Calculated properties

r2SCAN predicts that the point defect Ca_B in zinc-blende boron arsenide has a Bader charge on Ca for defect charge state q = +1 of 1.24 e, a Bader charge on Ca for defect charge state q = 0 of 1.24 e and a Bader charge on Ca for defect charge state q = -1 of 1.24 e.